Simulation summary

Calculations on HF/TFA (260 °C, 3000 Pa) with PySCF (B3LYP, small basis) (remark: the pressure is the additive's, beside 1,000 Pa of HF) yield a helper-assisted transition-state energy on nitride of -0.44 eV, a fractional contribution of the additive to the nitride etch rate of 0.60, a transition state energy on oxide with the additive of 0.11 eV, a log10 of the nitride removal rate by etching (nm/min) of -1.69 and a decimal logarithm of the selectivity in favour of nitride of 2.13.